formula & system & method & remark & initial-state chemical shift of the In 1s binding energy from its mean in the defect-free film [eV] & defect-induced initial-state shift in the In 1s binding energy of the same atom [eV] \\
\hline
amorphous InGaZnO4 of low density (5.53 g/cm³) & In atom (bonded to 6 O; to 5 O without the defect; 3.20 Å from the defect) at interstitial H (charge -1; as a hydroxyl; nearest metals Ga at 2.3 Å, Ga at 2.4 Å, Ga at 3.0 Å, Ga at 3.0 Å and Ga at 3.1 Å) & r²SCAN & not checked against measurements; a learned potential made the glass; metals trap two of the electrons, and in HSE06 such forms are almost never as stable as charge +1; includes a lasting rearrangement of the glass; without the cell's charged background, about 0.2 eV higher per unit of positive charge; with the core hole its sign may differ & -0.60 & -0.56 \\